Q: What does hybrid DFT (HSE06) give for LaIn₂BO₆ (space group R32)?
A: The computed electronic band gap is 2.0 eV.

Task: estimate the DFT-PBEsol result for ordered Ta₀.₅Nb₀.₅O₂ (space group P4̄2₁m).
Answer: computed electronic band gap 0.0 eV